r2SCAN predicts that silicon at the (001) twist boundary (Σ5) of fcc rhodium (substituted for Rh, areal solute concentration 2.77 atoms/nm²) (remark: the solute changed the boundary's structure) has a smallest distance between an silicon atom and any rhodium atom of 2.32 Å, a Bader charge of the Si solute of 0.95 e and a solute-induced expansion normal to the boundary (relative to the clean boundary) of -0.06 Å.